Simulation summary

[DFT-PBEsol] H4FeNBr3 [P63, hexagonal]: volume = 16.0 Å³ per atom
[revM06] ordered MgHfPt2Sb0.5As1.5 [C2, monoclinic], (001)-plane biaxial strain: -2.4%, cell clamped out of plane (remark: doubtful): calculated smallest direct gap = 0.974 eV